[r²SCAN] gamma′-TiCo3: enthalpy of formation = -0.16 eV per atom
[r²SCAN] lithium calcium tin antimonide LiCa3SnSb in No. 26: enthalpy of formation = -0.90 eV per atom